Simulation summary

With r2SCAN+rVV10, we obtain for C17H13ClCuN4O4 in P-1 a Cl NQCC (absolute value) of 8.91 MHz and a max. NQR freq. (Cl) of 4.78 MHz.
With r²SCAN, we obtain for Mg2Au5Ge in Cmmm a Ge NQCC (absolute value) of 22.8 MHz and a max. NQR freq. (Ge) of 3.66 MHz.
Calculations on La3NiAl3Sn2 in P-62m with r²SCAN yield a Ni NQCC (absolute value) of 7.35 MHz, a max. NQR freq. (Ni) of 3.68 MHz, a principal component of the electric field gradient at the aluminum site of 1.47 ×10²¹ V/m², an Al quadrupolar asymmetry parameter ηQ of 0.97, an Al NQCC (absolute value) of 5.22 MHz and a max. NQR freq. (Al) of 1.39 MHz.
Calculations on SrCaFeSnO6 in F-43m with r2SCAN+U yield an O NQCC (absolute value) of 6.68 MHz and a max. NQR freq. (O) of 2.00 MHz.
With r²SCAN, we obtain for Ti6Al2Ge in P-62m a Ge NQCC (absolute value) of 3.32 MHz and a max. NQR freq. (Ge) of 0.554 MHz.
Calculations on Ti4CuZnN2 in P-6m2 with r²SCAN yield a Zn NQCC (absolute value) of 29.0 MHz, a max. NQR freq. (Zn) of 8.70 MHz, a principal component of the electric field gradient at the nitrogen site of -0.09 ×10²¹ V/m², a N quadrupolar asymmetry parameter ηQ of 0.00, a N NQCC (absolute value) of 0.046 MHz and a max. NQR freq. (N) of 0.035 MHz.
With r²SCAN, we obtain for LaPt2Al2 in I4/mmm an Al NQCC (absolute value) of 2.41 MHz and a max. NQR freq. (Al) of 0.724 MHz.
With r2SCAN+rVV10, we obtain for Nb3I7Cl in P3m1 a Cl NQCC (absolute value) of 1.21 MHz and a max. NQR freq. (Cl) of 0.604 MHz.
Calculations on Hf2NiAl8 in P4/mmm with r²SCAN yield a Ni NQCC (absolute value) of 8.67 MHz and a max. NQR freq. (Ni) of 4.33 MHz.
With r²SCAN, we obtain for KBaVO4 in Pnma a Ba NQCC (absolute value) of 66.4 MHz, a max. NQR freq. (Ba) of 36.6 MHz, a principal component of the electric field gradient at the vanadium site of -0.80 ×10²¹ V/m², a V quadrupolar asymmetry parameter ηQ of 0.98, a V NQCC (absolute value) of 1.01 MHz and a max. NQR freq. (V) of 0.194 MHz.
Calculations on Zr4CoAl in P4/mcc with r²SCAN yield a Co NQCC (absolute value) of 30.3 MHz, a max. NQR freq. (Co) of 6.50 MHz, a principal component of the electric field gradient at the aluminum site of 1.04 ×10²¹ V/m², an Al quadrupolar asymmetry parameter ηQ of 0.00, an Al NQCC (absolute value) of 3.69 MHz and a max. NQR freq. (Al) of 1.11 MHz.
With r2SCAN+rVV10, we obtain for Ba2InN in Cmcm a N NQCC (absolute value) of 0.218 MHz and a max. NQR freq. (N) of 0.210 MHz.
Calculations on KPO2NH in R-3 with r²SCAN yield a H NQCC (absolute value) of 0.209 MHz and a max. NQR freq. (H) of 0.165 MHz.
Calculations on SrCu4Au8 in I4/mmm with r²SCAN yield a Cu NQCC (absolute value) of 15.4 MHz and a max. NQR freq. (Cu) of 8.17 MHz.
Calculations on Au5Al2Bi in Immm with r²SCAN yield a Bi NQCC (absolute value) of 120 MHz and a max. NQR freq. (Bi) of 19.1 MHz.
With r2SCAN+rVV10, we obtain for Ba2MgAg3Bi4 in P-4m2 a Mg NQCC (absolute value) of 1.37 MHz and a max. NQR freq. (Mg) of 0.412 MHz.
With r2SCAN+rVV10, we obtain for C7H5Br2NO in P212121 a N NQCC (absolute value) of 3.89 MHz and a max. NQR freq. (N) of 3.33 MHz.
With r²SCAN, we obtain for CuS in P63mc a S NQCC (absolute value) of 4.91 MHz and a max. NQR freq. (S) of 2.46 MHz.
Calculations on Na2InAcF8 in P2/m with r²SCAN yield an In NQCC (absolute value) of 227 MHz, a max. NQR freq. (In) of 37.2 MHz, a principal component of the electric field gradient at the actinium site of 14.6 ×10²¹ V/m² and an Ac quadrupolar asymmetry parameter ηQ of 0.46.
With r²SCAN, we obtain for KBa2Os3O12 in R-3m a Ba NQCC (absolute value) of 32.3 MHz and a max. NQR freq. (Ba) of 16.2 MHz.
With r2SCAN+rVV10, we obtain for AlP3N3HBr4Cl6 in P-1 a H NQCC (absolute value) of 0.199 MHz and a max. NQR freq. (H) of 0.159 MHz.
Calculations on C2H7N4NaO2 in Pnma with r2SCAN+rVV10 yield an O NQCC (absolute value) of 8.42 MHz and a max. NQR freq. (O) of 2.29 MHz.
With r²SCAN, we obtain for Gd4NS3Cl3 in P63mc a S NQCC (absolute value) of 3.06 MHz, a max. NQR freq. (S) of 1.76 MHz, a principal component of the electric field gradient at the chlorine site of -2.86 ×10²¹ V/m², a Cl quadrupolar asymmetry parameter ηQ of 0.02, a Cl NQCC (absolute value) of 5.65 MHz and a max. NQR freq. (Cl) of 2.82 MHz.
Calculations on Rb2CuV2O4(PO4)2 in P21/c with r2SCAN+U yield a Cu NQCC (absolute value) of 59.6 MHz, a max. NQR freq. (Cu) of 30.0 MHz, a principal component of the electric field gradient at the vanadium site of 8.76 ×10²¹ V/m², a V quadrupolar asymmetry parameter ηQ of 0.56, a V NQCC (absolute value) of 11.0 MHz and a max. NQR freq. (V) of 2.28 MHz.
With r²SCAN, we obtain for LiLa2OsO6 in P21/c a La NQCC (absolute value) of 51.5 MHz and a max. NQR freq. (La) of 10.8 MHz.
With r²SCAN, we obtain for MgRh3In2 in P4/mmm an In NQCC (absolute value) of 22.5 MHz and a max. NQR freq. (In) of 3.76 MHz.
With r²SCAN, we obtain for LuVO4 in Cmcm a V NQCC (absolute value) of 1.66 MHz and a max. NQR freq. (V) of 0.355 MHz.
Calculations on ScVO2Br2 in Pmm2 with r2SCAN+U+rVV10 yield a V NQCC (absolute value) of 7.92 MHz and a max. NQR freq. (V) of 1.64 MHz.
Calculations on BrCl in Cmcm with r2SCAN+rVV10 yield a Cl NQCC (absolute value) of 51.3 MHz and a max. NQR freq. (Cl) of 27.0 MHz.
With r2SCAN+rVV10, we obtain for ordered Rb0.5K0.5NaTe in P4mm a K NQCC (absolute value) of 0.674 MHz, a max. NQR freq. (K) of 0.337 MHz, a principal component of the electric field gradient at the sodium site of -0.014 ×10²¹ V/m², a Na quadrupolar asymmetry parameter ηQ of 0.88, a Na NQCC (absolute value) of 0.036 MHz and a max. NQR freq. (Na) of 0.020 MHz.
With r²SCAN, we obtain for LaScCo10 in Pmmm a Sc NQCC (absolute value) of 24.1 MHz and a max. NQR freq. (Sc) of 5.13 MHz.
With r²SCAN, we obtain for La4RuCu in C2/c a Cu NQCC (absolute value) of 7.33 MHz and a max. NQR freq. (Cu) of 3.70 MHz.